Computed values

Calculations on GeSi7C7Sn (space group #156) (+0.5% [0001] uniaxial strain) with DFT-LDA yield a density of states within about 0.4 eV of the Fermi energy of 0.143 states/eV per atom, a strain energy of 0.380 meV per atom and a σ_uniaxial (tensile > 0) of 2.145 GPa.